Calculated properties

According to PBEsol, a ZnIr$_2$Sn$_2$(0001) slab (space group No. 164) (film thickness 11.0 Å) has a density of states N(E) averaged over approximately E$_F$ ± 0.2 eV of 0.408 states/eV per atom.
At the PET-OMAD-S (machine-learned potential) level, WMo3P6As2 (space group Cm) shows a B$_0$ of 172 GPa.